{"compound": "Ga-Zn-O in the amorphous phase (Ga:Zn at. ratio 1:5)", "system": "Zn atom (bonded to 4 O; 3.99 Å from the defect) at an O vacancy holding one H (charge +1; as H on metal; the missing O was bonded to 2 Ga and 1 Zn; nearest metals Ga at 1.7 Å, Zn at 1.8 Å, Ga at 3.0 Å, Zn at 3.5 Å and Zn at 3.5 Å)", "method": "r2SCAN", "remark": "not checked against measurements; a learned potential made the glass; includes a lasting rearrangement of the glass; without the cell's charged background, about 0.2 eV higher per unit of positive charge; with the core hole its sign may differ", "initial-state Zn 1s binding-energy shift (relative to its element's mean in the defect-free film) [eV]": -0.09, "initial-state Zn 1s binding-energy shift (relative to the same atom without the defect) [eV]": 0.30}
{"compound": "InGaZnO4 in the amorphous phase", "system": "Zn atom (bonded to 5 O; 2.67 Å from the defect) at interstitial H (charge +1; as a hydroxyl; nearest metals Ga at 2.4 Å, Ga at 2.7 Å, Zn at 2.7 Å, Ga at 2.8 Å and Ga at 3.2 Å)", "method": "r2SCAN", "remark": "not checked against measurements; a learned potential made the glass; includes a lasting rearrangement of the glass; without the cell's charged background, about 0.2 eV higher per unit of positive charge; with the core hole its sign may differ", "initial-state Zn 1s binding-energy shift (relative to its element's mean in the defect-free film) [eV]": 0.14, "initial-state Zn 1s binding-energy shift (relative to the same atom without the defect) [eV]": 0.15}
{"compound": "amorphous phase of In-Ga-Zn-O with 1:1:2 cation stoichiometry", "system": "Zn atom (bonded to 4 O; 4.00 Å from the defect) at an O vacancy (charge 0; the missing O was bonded to 1 Ga and 3 Zn; nearest metals Ga at 1.4 Å, Zn at 1.7 Å, Zn at 2.0 Å, Zn at 2.2 Å and In at 2.9 Å)", "method": "r2SCAN", "remark": "not checked against measurements; a learned potential made the glass; with the core hole its sign may differ", "initial-state Zn 1s binding-energy shift (relative to its element's mean in the defect-free film) [eV]": -0.02, "initial-state Zn 1s binding-energy shift (relative to the same atom without the defect) [eV]": 0.04}
{"compound": "amorphous phase of In-Ga-Zn-O with 1:1:4 cation stoichiometry", "system": "Zn atom (bonded to 3 O and 1 H; to 4 O without the defect; 1.75 Å from the defect) at an O vacancy holding two H (charge +2; as one H on metal and a hydroxyl; the missing O was bonded to 1 Ga and 2 Zn; nearest metals Ga at 1.8 Å, Zn at 1.9 Å, Zn at 2.9 Å, Ga at 3.3 Å and Zn at 3.4 Å)", "method": "r2SCAN", "remark": "not checked against measurements; a learned potential made the glass; without the cell's charged background, about 0.2 eV higher per unit of positive charge; with the core hole its sign may differ", "initial-state Zn 1s binding-energy shift (relative to its element's mean in the defect-free film) [eV]": 0.78, "initial-state Zn 1s binding-energy shift (relative to the same atom without the defect) [eV]": 0.96}
{"compound": "In-Zn-O in the amorphous phase (In:Zn at. ratio 1:3)", "system": "Zn atom (bonded to 4 O; 2.67 Å from the defect) at interstitial H (charge -1; as a hydroxyl; nearest metals Zn at 2.3 Å, Zn at 2.3 Å, Zn at 2.4 Å, Zn at 2.5 Å and Zn at 2.7 Å)", "method": "r2SCAN", "remark": "not checked against measurements; a learned potential made the glass; it may ionize in a larger cell; metals trap two of the electrons, and in HSE06 such forms are almost never as stable as charge +1; includes a lasting rearrangement of the glass; without the cell's charged background, about 0.2 eV higher per unit of positive charge; with the core hole its sign may differ", "initial-state Zn 1s binding-energy shift (relative to its element's mean in the defect-free film) [eV]": 0.00, "initial-state Zn 1s binding-energy shift (relative to the same atom without the defect) [eV]": -0.18}
{"compound": "In-Zn-O in the amorphous phase (In:Zn at. ratio 1:1)", "system": "Zn atom (bonded to 4 O; 3.92 Å from the defect) at interstitial H (charge +1; as a hydroxyl; nearest metals Zn at 2.3 Å, Zn at 2.5 Å, In at 2.6 Å, Zn at 2.9 Å and In at 2.9 Å)", "method": "r2SCAN", "remark": "not checked against measurements; a learned potential made the glass; without the cell's charged background, about 0.2 eV higher per unit of positive charge; with the core hole its sign may differ", "initial-state Zn 1s binding-energy shift (relative to its element's mean in the defect-free film) [eV]": 0.43, "initial-state Zn 1s binding-energy shift (relative to the same atom without the defect) [eV]": 0.09}
{"compound": "amorphous phase of In-Ga-Zn-O with 1:3:2 cation stoichiometry", "system": "Zn atom (bonded to 4 O; 3.75 Å from the defect) at an O vacancy (charge +2; the missing O was bonded to 3 Ga; nearest metals Ga at 2.3 Å, Ga at 2.6 Å, Ga at 2.8 Å, Ga at 2.8 Å and Zn at 2.9 Å)", "method": "r2SCAN", "remark": "not checked against measurements; a learned potential made the glass; without the cell's charged background, about 0.2 eV higher per unit of positive charge; with the core hole its sign may differ", "initial-state Zn 1s binding-energy shift (relative to its element's mean in the defect-free film) [eV]": -0.17, "initial-state Zn 1s binding-energy shift (relative to the same atom without the defect) [eV]": 0.03}
{"compound": "amorphous phase of In-Ga-Zn-O with 2:2:1 cation stoichiometry", "system": "Zn atom (bonded to 4 O; 3.03 Å from the defect) at interstitial H (charge -1; as a hydroxyl; nearest metals In at 2.5 Å, Zn at 2.5 Å, In at 2.9 Å, Zn at 3.0 Å and In at 3.2 Å)", "method": "r2SCAN", "remark": "not checked against measurements; a learned potential made the glass; metals trap two of the electrons, and in HSE06 such forms are almost never as stable as charge +1; includes a lasting rearrangement of the glass; without the cell's charged background, about 0.2 eV higher per unit of positive charge; with the core hole its sign may differ", "initial-state Zn 1s binding-energy shift (relative to its element's mean in the defect-free film) [eV]": -0.30, "initial-state Zn 1s binding-energy shift (relative to the same atom without the defect) [eV]": -0.26}